baddeleyite-type HfO2, S-for-O substitution complexed with an O vacancy defect (SO–VO), charge +1, spin 1/2, on the O site with 3 Hf at a mean 2.08 Å and the O site with 3 Hf at a mean 2.08 Å, about C1 symmetry, nucleus: Hf with 7 O at 2.04 to 2.24 Å, 3.89 Å from the atom with the most spin; HSE06 hybrid DFT (remark: hardly checked against measurements for such a metal; the orbital term is left out, and may be large; the isotropic part lacks core polarization); smallest-magnitude principal value of the ¹⁷⁷Hf hyperfine tensor: 12.5 MHz; principal component of A(¹⁷⁷Hf) with the second-largest magnitude: 13.2 MHz; ¹⁷⁷Hf A-tensor eigenvalue of largest magnitude: 13.9 MHz